First-principles data

compound & symmetry & case & functional & remark & result \\
\hline
HfZrO$_{4}$ & Pc & substitutional nitrogen impurity at the oxygen site complexed with a substitutional tungsten impurity at the hafnium site (NO–WHf), atomically ordered alloy, global-minimum geometry for each charge state q & DD-r2SCAN & not checked against measurements & relaxation volume (charge state -1, electron reservoir at the VBM) 0.5 Å3; relaxation volume in charge state -1 with the Fermi level at the conduction band minimum -1.7 Å3 \\
single He atom inserted into amorphous Ta$_{36}$Si$_{14}$N$_{50}$ & - & in one cell, at the most stable site, with nearby atoms N 2.31, Ta 2.34, N 2.35, N 2.44, N 2.45, Ta 2.73 Å away, without zero-point energy & RPBE on rescaled r2SCAN geometries & not checked against measurements; the glass itself settled at a site, which makes this unsure; a most stable site has a host atom moved to another place, and a lower one may have been missed; a learned potential made the glass & solution energy at the most stable site per atom, from He gas 0.99 eV \\
the reaction N(CH3)2* → CH3NCH2* + H* on Al-terminated NiAl(100) & - & - & rev-vdW-DF2 & this method missed its lab check; the barrier may be too low, as DFT didn't follow the whole path & activation energy from the adsorbed reactant 0.85 eV \\
α-cristobalite-type SiO$_{2}$(101) with a surface OCH$_{3}$ concentration of 4.9 × 10¹⁸ m⁻² & - & C atom (in CH3AlCl; bonded to 3 H and Al) of reacted AlMe2Cl (split into CH3AlCl (on O) and C2H6 (with CH3 from the slab, with no bond to the surface)), surface coverage 0.61 nm⁻² & r2SCAN+rVV10 & other products may be lower & r(C-H) 1.09 Å; r(C-Al) 1.94 Å; height along the surface normal, measured from the adsorbate-free slab's topmost heavy atom 1.2 Å \\